PBEsol run on a single Ru adatom on Cu(110) (remark: the same calculation in r2SCAN+rVV10 missed its lab check on barriers; the adatom is metastable, as it's lower once it enters or rearranges the surface) finished: hopping diffusion barrier in the easiest direction = 0.437 eV, hopping diffusion barrier in the second easiest direction = 2.206 eV, barrier for exchange with a surface atom = 0.333 eV